Computed values

## shorted MIM capacitor with a wurtzite Al₀.₆₇Sc₀.₃₃N(0001) dielectric and Al(111) electrodes, 8 cation planes thick, ordered alloy with zigzag chains of the rarer cation, fcc Al strained to fit the film, abrupt single-domain model, with 1 N removed and 1 O added for each outermost cation at its top interface, polarized away from the top interface, planes counted from the interface that the polarization points away from
r²SCAN+rVV10 results
remark: not checked against measurements
Bader charge averaged over the cations in cation plane 1: 2.25 e
Bader charge averaged over the cations in cation plane 2: 2.23 e
Bader charge averaged over the cations in cation plane 3: 2.22 e
Bader charge averaged over the cations in cation plane 4: 2.23 e
Bader charge averaged over the cations in cation plane 5: 2.23 e
Bader charge averaged over the cations in cation plane 6: 2.23 e

## shorted MIM capacitor with a wurtzite Al₀.₆₇Sc₀.₃₃N(0001) dielectric and Pt(111) electrodes, 8 cation planes thick, ordered alloy with zigzag chains of the rarer cation, fcc Pt strained to fit the film, abrupt single-domain model, with 2/3 N added for each outermost cation at its top interface, polarized toward the top interface, planes counted from the interface that the polarization points away from
r²SCAN+rVV10 results
remark: not checked against measurements
Bader charge averaged over the cations in cation plane 1: 2.23 e
Bader charge averaged over the cations in cation plane 2: 2.23 e
Bader charge averaged over the cations in cation plane 3: 2.22 e
Bader charge averaged over the cations in cation plane 4: 2.23 e
Bader charge averaged over the cations in cation plane 5: 2.23 e
Bader charge averaged over the cations in cation plane 6: 2.23 e

## short-circuited Pt(001)/PbTiO₃(001)/Pt(001) capacitor with a tetragonal P4mm film, 16 cation planes thick, ending in TiO2 below and PbO above, fcc Pt strained to fit the film, abrupt single-domain model, polarized toward the top interface, planes counted from the interface that the polarization points away from
r²SCAN+rVV10 results
remark: not checked against measurements
Bader charge averaged over the cations in cation plane 1: 2.23 e
Bader charge averaged over the cations in cation plane 2: 1.43 e
Bader charge averaged over the cations in cation plane 3: 2.28 e
Bader charge averaged over the cations in cation plane 4: 1.43 e
Bader charge averaged over the cations in cation plane 5: 2.28 e
Bader charge averaged over the cations in cation plane 6: 1.43 e

## (001)-oriented polar orthorhombic Hf₀.₅Zr₀.₅O₂ (space group Pca2_1) between short-circuited titanium-terminated TiN(111) electrodes, 8 cation planes thick, ordered alloy, rock-salt TiN strained to fit the film, abrupt single-domain model, polarization counted from cubic fluorite, polarized from bottom to top, with one O vacancy between cation planes 4 and 5 from the bottom, on a site that is threefold in the bulk, one per 79 Å², neutral cell, planes counted from the interface that the polarization points away from
r²SCAN+rVV10 results
remark: not checked against measurements; the film became distorted at an interface
Bader charge averaged over the cations in cation plane 1: 2.19 e
Bader charge averaged over the cations in cation plane 2: 2.67 e
Bader charge averaged over the cations in cation plane 3: 2.67 e
Bader charge averaged over the cations in cation plane 4: 2.53 e
Bader charge averaged over the cations in cation plane 5: 2.61 e
Bader charge averaged over the cations in cation plane 6: 2.63 e